DFT-PBE predicts that Al6AsP2Sb3 (010) (space group Cm) (film 6.2 angstroms in thickness) (remark: doubtful) has a work function Φ of 4.87 eV.

DFT-PBEsol predicts that CoNiB2 (100) (space group C2/m) (film 7.2 angstroms in thickness) has a work function Φ of 5.16 eV.

DFT-PBEsol gives a (110) film of Ta (about 14 Å thick, with Mo for the outermost Ta) a work function Φ of 4.52 eV.

r²SCAN+SOC predicts that gamma-platinum dibismuthide (10-10) (film 11.6 angstroms in thickness) has a work function Φ of 4.01 eV.

DFT-PBE predicts that a (10-10) slab of zirconium mononitride (film thickness ~8 Å) has a work function Φ of 3.91 eV.

DFT (r2SCAN) predicts that TiWRh2 (110) (space group P4/mmm) (film 3.9 angstroms in thickness) has a work function Φ of 4.34 eV.

DFT-PBEsol predicts that the (100) surface of Fe4Co (space group C2/m) (3.5 Å film) (remark: doubtful) has a work function Φ of 4.73 eV.

DFT-PBEsol predicts that the (010) surface of GaAl3PSb3 (space group Cm) (6.3 Å film) (remark: doubtful) has a work function Φ of 5.00 eV.